Calculations on a (010) slab of C4Hf2NbV (#12) (film 7.9 angstroms in thickness) with GGA-PBEsol yield a surface energy per unit area of 3.39 J/m². With vdW-DF2, we obtain for a (11-20) slab of Cl6CsInMn (#149) (film 9.8 angstroms in thickness) (remark: doubtful: it includes the strain energy of another functional's geometry) a surface energy per unit area of 0.22 J/m².